Computed values

With PBEsol (partly with r2SCAN force constants) + T-matrix and Boltzmann transport, we obtain for a W_{Al} center in wurtzite aluminium nitride (P6₃mc) (q = +3, defect density 1×10²⁰ cm⁻³, without phonon-carrier scattering, orientational average) (remark: the same calculation in r2SCAN missed its lab check on dopants that give free carriers; the defect's scattering is probably a little low) a κL (300 K, boundary MFP 20 nm) of 23.3 W/mK, a κL (300 K, boundary MFP 100 nm) of 40.3 W/mK and a κL (300 K, boundary MFP 1000 nm) of 54.9 W/mK.
Calculations on a Rh_{In} center in bixbyite diindium trioxide (S₆ site of the In sublattice, no net charge, 1x10^20 defects per cm^3) with HSE06 (partly with r2SCAN force constants) + T-matrix and Boltzmann transport (remark: the same calculation in r2SCAN missed its lab check) yield a lattice thermal conductivity at room temperature with defect scattering from the mass difference only of 12.7 W/mK and a LTC at room temperature with the defect modelled solely by changes in interatomic force constants of 12.4 W/mK.
With r2SCAN + T-matrix and Boltzmann transport, we obtain for interstitial Fe in C (Fd-3m) (charge -2, no free-carrier scattering) (remark: this method missed its lab check on dopants that give free carriers) a lattice thermal conductivity at room temperature for a defect concentration of 1 × 10¹⁷ cm⁻³ of 2310 W/mK, a 300 K lattice thermal conductivity at a defect density of 1E18 cm-3 of 2070 W/mK, a κph (T = 300 K, n_def = 1 × 10¹⁹ cm⁻³) of 1200 W/mK and a κ_latt(300 K) at a defect concentration of 1×10²⁰ cm⁻³ of 411 W/mK.
Calculations on a Sb_{Sn} center in tetragonal rutile tin(IV) oxide (q = +1, w/o free-carrier scattering, directional avg.) with PBEsol (partly with r2SCAN force constants) + T-matrix and Boltzmann transport (remark: the same calculation in r2SCAN missed its lab check on dopants that give free carriers; the defect's scattering is probably a little low) yield a lattice thermal conductivity at room temperature for a defect concentration of 1 × 10¹⁷ cm⁻³ of 38.4 W/mK, a 300 K lattice thermal conductivity at a defect density of 1E18 cm-3 of 38.4 W/mK, a κph (T = 300 K, n_def = 1 × 10¹⁹ cm⁻³) of 38.2 W/mK, a κ_latt(300 K) at a defect concentration of 1×10²⁰ cm⁻³ of 36.8 W/mK and a lattice thermal conductivity at room temperature for a defect concentration of 1 × 10²¹ cm⁻³ of 29.0 W/mK.